formula & symmetry & system & functional & remark & result \\
\hline
Ba₂SF₂ & P3̄m1 & on the lattice of Sr2SF2 & PBEsol & - & lowest optical phonon at the zone centre (negative if imaginary) 93.36 cm⁻¹; mean electronic relative permittivity 3.728; long-wavelength refractive index (mean over directions) 1.931; birefringence (extraordinary less ordinary index) -0.076 \\
Cd₄Zn₄S₇Se & P3m1 & on the lattice of Mg4Zn4S7Se & r²SCAN & - & lowest optical phonon at the zone centre (negative if imaginary) 12.52 cm⁻¹; mean electronic relative permittivity 5.618; long-wavelength refractive index (mean over directions) 2.370 \\
Cs₄BeBi₂ & R3̄m & - & SG4 & - & lowest optical phonon at the zone centre (negative if imaginary) 20.81 cm⁻¹ \\
NiSiO3 & R-3 & -2.25% uniaxial strain along [0001] & HSE06 & - & lowest optical phonon at the zone centre (negative if imaginary) 214.3 cm⁻¹ \\
AgCuZnPbSe4 & I-4 & - & PET-OMat-S (machine-learned potential) & - & lowest optical phonon at the zone centre (negative if imaginary) 44.57 cm⁻¹; mean lattice thermal conductivity at 300 K 2.409 W/(m K); lattice thermal conductivity across the c axis at 300 K 2.413 W/(m K); lattice thermal conductivity along the c axis at 300 K 2.400 W/(m K); mean lattice thermal conductivity at 300 K with a single isotope of each element 2.418 W/(m K) \\
Cu₄Bi & I4/m & - & PBEsol & - & lowest optical phonon at the zone centre (negative if imaginary) 88.74 cm⁻¹ \\
ZrSn₂S₄Se₂ & P3m1 & -3% uniaxial strain along [11-20] & MACE-MPA-0+D3(BJ) (machine-learned potential) & - & lowest optical phonon at the zone centre (negative if imaginary) 22.90 cm⁻¹ \\
ordered AlP₀.₆As₀.₄ & Cm & at 2 GPa & PBEsol & - & lowest optical phonon at the zone centre (negative if imaginary) 81.41 cm⁻¹; mean electronic relative permittivity 8.722; long-wavelength refractive index (mean over directions) 2.953 \\
HfNbV₄ & F4̄3m & - & r²SCAN & - & lowest optical phonon at the zone centre (negative if imaginary) 110.1 cm⁻¹ \\
ordered SrSe₀.₅Te₀.₅ & R3̄m & - & PBEsol & - & lowest optical phonon at the zone centre (negative if imaginary) 97.52 cm⁻¹; mean electronic relative permittivity 5.878; mean lattice thermal conductivity at 300 K 6.657 W/(m K); lattice thermal conductivity across the c axis at 300 K 6.342 W/(m K); lattice thermal conductivity along the c axis at 300 K 7.289 W/(m K); mean lattice thermal conductivity at 300 K with a single isotope of each element 6.893 W/(m K) \\
IrGa2 & Fm-3m & - & PBEsol & - & lowest optical phonon at the zone centre (negative if imaginary) 170.3 cm⁻¹; electron-phonon coupling constant λ 0.679; electrons' mean free path at 300 K 7.546 nm \\
Sc₃In₂YN₆ & Amm2 & - & SevenNet-l3i5 (machine-learned potential) & - & lowest optical phonon at the zone centre (negative if imaginary) 119.9 cm⁻¹ \\
Na2InGaSe4 & I-4 & at 1.5 GPa & r²SCAN & - & lowest optical phonon at the zone centre (negative if imaginary) 53.81 cm⁻¹ \\
ReSTe & F-43m & - & PET-OMat-S (machine-learned potential) & - & lowest optical phonon at the zone centre (negative if imaginary) 83.41 cm⁻¹ \\
GaGeAs & R-3m & on the lattice of GaGeSb & r²SCAN & - & lowest optical phonon at the zone centre (negative if imaginary) 56.86 cm⁻¹ \\
Ba₃SrSi₂S₈ & C2 & - & PET-OMat-S (machine-learned potential) & - & lowest optical phonon at the zone centre (negative if imaginary) 43.20 cm⁻¹ \\
LaAgSi & I4₁md & - & PBEsol & - & lowest optical phonon at the zone centre (negative if imaginary) 76.53 cm⁻¹ \\
RbCl₂ & I4/mmm & - & r²SCAN & - & lowest optical phonon at the zone centre (negative if imaginary) 26.93 cm⁻¹ \\
gamma-InSe & - & at 3 GPa & PET-OMat-S+D3(BJ) (machine-learned potential) & - & lowest optical phonon at the zone centre (negative if imaginary) 45.76 cm⁻¹ \\
LaRh₂B₂N & I4/mmm & - & r²SCAN & - & lowest optical phonon at the zone centre (negative if imaginary) 113.5 cm⁻¹ \\
GaGeTe & C2/m & +2.25% uniaxial strain along [100] & rVV10 & doubtful: it relaxed to a cell whose proportions differ from the given one's by over 8% & lowest optical phonon at the zone centre (negative if imaginary) 37.66 cm⁻¹ \\
L11 PtCu & R-3m & - & r²SCAN & - & lowest optical phonon at the zone centre (negative if imaginary) 111.9 cm⁻¹ \\
AgBrCl & P2₁/m & +2% uniaxial strain along [010], other dimensions held & GFN1-xTB (tight binding) & doubtful: it relaxed to a cell whose proportions differ from the given one's by over 8% & lowest optical phonon at the zone centre (negative if imaginary) 26.96 cm⁻¹ \\
LaFe₂P₂ & I4/mmm & at 6 GPa & HSE06 & - & lowest optical phonon at the zone centre (negative if imaginary) 157.9 cm⁻¹ \\